First-principles data

DFT (PBEsol) predicts that interstitial H in alpha-Al2O3 (space group R-3c) (charge +1) has a distance from H to Al (the 2nd nearest Al) of 2.12 Å, a stretching force constant between H and Al (the 2nd nearest Al) of 3.6 eV/Å², a distance from H to O (the 3rd nearest O) of 2.17 Å, a stretching force constant between H and O (the 3rd nearest O) of -0.6 eV/Å², a distance from H to O (the 4th nearest O) of 2.28 Å and a stretching force constant between H and O (the 4th nearest O) of -0.6 eV/Å². hybrid DFT (HSE06) predicts that H in an interstitial position (H_i) in AlSb (charge -1) has a distance from H to Al (the 2 nearest Al) of 1.85 Å, a distance from H to Sb (the nearest Sb) of 2.95 Å, a distance from H to Al (the 3rd to 4th nearest Al) of 2.99 Å, a distance from H to Sb (the 2nd to 5th nearest Sb) of 3.14 Å and a distance from H to Sb (the 6th nearest Sb) of 3.45 Å. DFT (PBEsol) predicts that H substituting for N (H_N) in AlN (charge -1, 1 unpaired electron, H relaxed off the site, like an interstitial beside a vacancy) (remark: from a small supercell, whose images affect the defect strongly) has a distance from H to Al (the 4th to 5th nearest Al among the neighbors of H and of its starting site) of 2.40 Å, a stretching force constant between H and Al (the 4th to 5th nearest Al among the neighbors of H and of its starting site) of -1.0 eV/Å², a distance from H to N (the 3rd to 4th nearest N among the neighbors of H and of its starting site) of 2.46 Å, a stretching force constant between H and N (the 3rd to 4th nearest N among the neighbors of H and of its starting site) of 2.3 eV/Å², a distance from H to Al (the 6th nearest Al among the neighbors of H and of its starting site) of 3.19 Å and a stretching force constant between H and Al (the 6th nearest Al among the neighbors of H and of its starting site) of -0.1 eV/Å².